r²SCAN+rVV10 run on KTl2SeF (space group P2_1/m) finished: formation enthalpy = -1.35 eV atom⁻¹
r2SCAN run on Sr2Pd3As5 (space group Ibam) finished: formation enthalpy = -0.71 eV atom⁻¹
r2SCAN run on Mo2MnFe5B2 (space group P4/mbm) finished: formation enthalpy = -0.03 eV atom⁻¹
r²SCAN+rVV10 run on CdCN3H6I3 (space group Cc) finished: formation enthalpy = -0.45 eV atom⁻¹
r²SCAN+rVV10 run on CsRbSe3 (space group Cmc21) finished: formation enthalpy = -0.99 eV atom⁻¹
r2SCAN run on Pa2CHTe2 (space group Ibam) finished: formation enthalpy = -0.86 eV atom⁻¹
r²SCAN+rVV10 run on K2N2Se (space group C2/c) finished: formation enthalpy = -0.80 eV atom⁻¹
r²SCAN+rVV10 run on cubic potassium bismuthide (space group Fm-3m) finished: formation enthalpy = -0.51 eV atom⁻¹ [experimental value: K3Bi (P63/mmc): formation enthalpy -226.5 kJ/mol]